C$_8$H$_8$N$_2$S$_2$ [#15], under 3 GPa pressure; TASK (remark: doubtful); hole mass (harmonic mean over directions) 1.772 m_e
Ag$_6$TaNbS$_8$ [#115]; r²SCAN; hole mass (harmonic mean over directions) 0.770 m_e
Ba$_2$ZrSnO$_6$ [#123]; PBEsol (remark: doubtful); hole mass (harmonic mean over directions) 1.151 m_e
K$_2$TiBr$_4$I$_2$ [#12]; r²SCAN (remark: doubtful); hole mass (harmonic mean over directions) 1.336 m_e